Calculated properties

With r2SCAN, we obtain for an O atom (bonded to 1 In, 1 Ga and 2 Zn; 2.88 Å from the defect) at an O vacancy holding two H (charge 0; as two H on metals; the missing O was bonded to 1 Ga and 2 Zn; nearest metals Zn at 1.5 Å, Zn at 2.7 Å, Zn at 2.8 Å, Zn at 3.5 Å and Ga at 3.5 Å) in InGaZnO$_4$ in the amorphous phase (remark: not checked against measurements; a learned potential made the glass; the structure isn't a minimum in HSE06; includes a lasting rearrangement of the glass; with the core hole its sign may differ) an O 1s binding energy shift in the initial-state approximation, relative to the O mean in the pristine film of -0.34 eV and an initial-state oxygen 1s core-electron binding energy minus that of the same atom without the defect of -0.53 eV.